First-principles data

reaction Al(CH3)3* → Al(CH3)2* + CH3* on Al-terminated γ-TiAl(110) precovered with 8.8 CH3 per nm², cell cross-section 1.37 nm^2; harmonic transition-state theory on rev-vdW-DF2 (remark: this method missed its lab check on clean surfaces' barriers; the surface itself rearranges; an adsorbed state may be short-lived; it may split as it lands; the layer has a lower arrangement that the search missed; the saddle has no imaginary mode on a rigid slab; the layer rearranges into a higher form than its reference, and a lower one may exist; the search may have missed a lower arrangement of the layer; may include a further rebuilding of the surface; the layer is metastable; may be too fast, as any rise to the separated fragments isn't counted); log10 of the forward rate constant in s⁻¹ (200 °C): -11.9; log10 of the forward rate constant in s⁻¹ (300 °C): -8.2; log10 of the forward rate constant in s⁻¹ (400 °C): -5.7